Simulation summary

compound & space group & system & theory & remark & result \\
\hline
Hf3C2 & P4/mbm & on the lattice of Hf3B2 & PBEsol & - & N(E) within ~0.2 eV of E$_F$ 0.730 states/eV per atom \\
Na$_2$AgPd$_3$Al$_4$ & #115 & - & LDA & - & N(E) within ~0.2 eV of E$_F$ 0.374 states/eV per atom \\
Hf2B3C & Imm2 & -3% uniaxial strain along [010] & MN15-L & - & N(E) within ~0.2 eV of E$_F$ 0.272 states/eV per atom \\
SrAl$_6$ & #123 & lattice fixed to that of SrGa$_6$ & r²SCAN & - & N(E) within ~0.2 eV of E$_F$ 0.312 states/eV per atom \\
Pt$_8$AgAu & #10 & - & optB86b-vdW & - & N(E) within ~0.2 eV of E$_F$ 1.413 states/eV per atom \\
NdNi4Si & Cmmm & - & PBEsol & - & N(E) within ~0.2 eV of E$_F$ 1.179 states/eV per atom; electron spin polarization in an energy window around E$_F$ 50.98 %; max. atomic spin moment m$_s$ 2.880 μB \\
MnFeNi$_4$Ga$_2$ & #123 & uniaxial [001] strain of +2% & AM05 & doubtful: the result may owe much to the strain of another method's geometry & N(E) within ~0.2 eV of E$_F$ 0.865 states/eV per atom \\
TaPd & #129 & - & OFR2 & - & N(E) within ~0.2 eV of E$_F$ 0.538 states/eV per atom; Fermi velocity averaged over the Fermi surface 4.539 10⁵ m/s \\
LuPd$_3$B & #221 & - & PBEsol+SOC & - & N(E) within ~0.2 eV of E$_F$ 0.553 states/eV per atom \\
LaNiO3 & Imma & -3% biaxial strain in the (001) plane & PBEsol & - & N(E) within ~0.2 eV of E$_F$ 0.307 states/eV per atom; E$_{strain}$ 19.10 meV per atom; mean biaxial stress (tension positive) -9.653 GPa \\
Ba2IrO4 & I4/mmm & +1% biaxial strain in the (001) plane & LDA & - & N(E) within ~0.2 eV of E$_F$ 0.519 states/eV per atom; E$_{strain}$ 2.801 meV per atom; mean biaxial stress (tension positive) 3.126 GPa \\
ZrAu$_4$ & #87 & - & LDA & - & N(E) within ~0.2 eV of E$_F$ 0.390 states/eV per atom \\
Ti$_6$ZnSn & #123 & (001)-plane biaxial strain: +1.5%, cell clamped out of plane & SOGGA & - & N(E) within ~0.2 eV of E$_F$ 1.141 states/eV per atom \\
Fe$_5$Pt$_4$Ni & #47 & - & PBEsol & - & N(E) within ~0.2 eV of E$_F$ 0.644 states/eV per atom; electron spin polarization in an energy window around E$_F$ -38.48 %; max. atomic spin moment m$_s$ 2.856 μB \\
Pd2Ge & P63/mmc & - & rSCAN & - & N(E) within ~0.2 eV of E$_F$ 0.487 states/eV per atom \\
Zn$_2$GaSn & #51 & - & optB88-vdW & doubtful & N(E) within ~0.2 eV of E$_F$ 0.345 states/eV per atom \\